Simulation summary

HSE06 run on a-Si0.51Mg0.33Y0.16O1.59 (remark: a learned potential made the glass) finished: calculated band gap including tail states = 5.60 eV
r²SCAN with HSE06's shift run on a-HfZrOx (Hf:Zr = 66:34) (remark: a learned potential made the glass) finished: calculated optical band gap (Tauc) = 5.22 eV, n(633 nm) = 2.128
r²SCAN run on amorphous Ga50Ta50 oxide (remark: a learned potential made the glass) finished: ε_s = 13.7
r²SCAN with HSE06's shift run on a-Sb0.33Te0.35Se0.32 (remark: a learned potential made the glass) finished: n(1550 nm) = 4.393
r²SCAN+D3 run on a-Ge0.08As0.27Sb0.23Te0.344Se0.076 (remark: a learned potential made the glass) finished: energy of formation = 0.0347 eV per atom
r²SCAN run on amorphous hafnium lanthanum oxynitride (La/(Hf+La) = 0.09, N/(N+O) = 0.5) (remark: a learned potential made the glass) finished: ε_s = 26.6
r²SCAN run on amorphous Ge37Te63 (remark: a learned potential made the glass) finished: ε_s = 25.9
r²SCAN+rVV10 run on a-Si-N-B-H (29 at.% N, 28 at.% B and 9 at.% H, balance Si, 2.519 g/cc) (remark: a learned potential made the glass) finished: E = 167 GPa, ⟨CN⟩ = 3.70, avg. bond length = 1.840 Å, formation energy E_f = -0.383 eV per atom, P = 4.1 GPa
r²SCAN+D3 run on a-Ge–Se (20 at.% Ge and 80 at.% Se) (remark: a learned potential made the glass) finished: energy of formation = -0.0902 eV per atom
r²SCAN run on a-Hf0.5Si0.4Nb0.1O2.05 (remark: a learned potential made the glass) finished: ε_s = 11.1
r²SCAN run on a-Zn0.41Si0.3In0.29O1.45 (remark: a learned potential made the glass) finished: ε_s = 10.6
r²SCAN+rVV10 run on a-Hf0.42Te0.58O2 (remark: a learned potential made the glass) finished: dens. = 6.578 g/cm^3, E = 62.7 GPa, average cation coordination = 4.92, avg. bond length = 2.032 Å, formation energy E_f = -2.19 eV per atom